Formula	Space group	Case	Theory	Result
Co1 Ga1 Mn1 Pt1	-	slab model of the (110) surface, thickness ≈ 8 Å, Ir substituted for the outermost Co	LDA	magnetic moment 1.07 Bohr magnetons per atom
In3 Sc2	P4/m	-	PBEsol	frequency of the lowest Γ-point optical mode (negative values denote imaginary frequencies) 71.11 cm-1